DFT results

MgHgSe2 (P3m1), self-trapped electron
functional: r2SCAN+rVV10
remark: no self-trapped carrier was found
polaron binding energy: 0.00 eV

La2NBr2F (Ibam), self-trapped electron
functional: r2SCAN
remark: no self-trapped carrier was found
polaron binding energy: 0.00 eV

RuC4O4 (Ibam), self-trapped electron
functional: r2SCAN+rVV10
polaron binding energy: 0.48 eV
level depth from the CBM (E_CBM − E): 1.26 eV
energy cost of the lattice distortion: 0.78 eV
hopping activation energy Ea: 0.14 eV

Rb2Cd(SeO3)2 (No. 166), self-trapped electron polaron
functional: r2SCAN
polaron binding energy: 0.82 eV
level depth from the CBM (E_CBM − E): 3.33 eV
energy cost of the lattice distortion: 2.51 eV